Simulation summary

Calculations on MnCo2Ga4 (R-3m) with r2SCAN yield an E$_{form}$ of -0.2 eV per atom.

Calculations on ZrFe$_3$ (R-3m, #166) with r2SCAN yield a cell volume per atom of 14 Å^3/atom.

As measured, InSb (F-43m) has a band gap of 0.17 eV (zincblende, 300 K). With HSE06+D3, we obtain for InSb a calculated bandgap of 0.6 eV.

With r2SCAN+rVV10, we obtain for a (20-21)-oriented LiBaAs surface (P-6m2, #187) (remark: may be polar) a specific surface energy of 0.8 J/m2.

Calculations on a (112)-oriented Pd$_6$Si surface (Cmcm, #63) with r2SCAN yield a specific surface energy of 1.6 J/m2.

Calculations on Cs2ZrAs2O8 (Pnma) with HSE06 yield a calculated bandgap of 5.7 eV.

With r2SCAN+DMFT on the frontier bands at 600 K, paramagnetic, we obtain for CaVO$_2$ (R-3m, #166) (bands: r2scan, kelvin: 600) a paramagnetic gap from DMFT on the frontier bands of 3.8 eV and a long-lived local moment along one axis from paramagnetic DMFT on the frontier bands of 3 μB.

Calculations on CsNaS$_3$ (Cmc2$_1$, #36) with HSE06 yield a net magnetization of 0.0 Bohr magnetons per atom.